Calculated properties

tetragonal Pd5CuCd4 [P4/mmm] / r2SCAN meta-GGA / average volume per atom: 16 Å3/atom